Within HSE06 (relaxed in HSE06), one F atom replacing one O atom in amorphous In-Ga-Zn oxide (In:Ga:Zn atomic ratio 4:2:3) (remark: a learned potential made the glass; not checked against measurements; the sites that gave a value needn't be typical) is found to have a standard deviation over sites of the reaction energy for filling the O vacancy from ½F2 (charge +2 when empty, +1 when filled, Fermi level at the CBM) of 0.32 eV.
Within HISS, F-doped amorphous In-Zn-O (one F_O, In:Zn = 1:2) (remark: a learned potential made the glass; not checked against measurements) is found to have a standard deviation over sites of the reaction energy for filling the O vacancy from ½F2 (charge +2 when empty, +1 when filled, Fermi level at the CBM) of 0.74 eV.
one Cl atom replacing one O atom in amorphous In-Ga-Zn oxide (In:Ga:Zn atomic ratio 1:1:2) was studied in HSE06 (relaxed in HSE06) (remark: a learned potential made the glass; not checked against measurements), where its standard deviation over sites of the reaction energy for filling the O vacancy from ½Cl2 (charge +2 when empty, +1 when filled, Fermi level at the CBM) equals 0.67 eV.
Within DFT-HSE06, Cl-doped amorphous In-Ga-O (one Cl_O, In:Ga = 3:1) (remark: a learned potential made the glass; not checked against measurements) is found to have a standard deviation over sites of the reaction energy for filling the O vacancy from ½Cl2 (charge +2 when empty, +1 when filled, Fermi level at the CBM) of 0.48 eV.
Within DFT-HSE06, Cl on O's site in amorphous In-Ga-Zn oxide (In:Ga:Zn = 4:1:1) (remark: a learned potential made the glass; not checked against measurements; the sites that gave a value needn't be typical) is found to have a standard deviation over sites of the reaction energy for filling the O vacancy from ½Cl2 (charge +2 when empty, +1 when filled, Fermi level at the CBM) of 0.66 eV.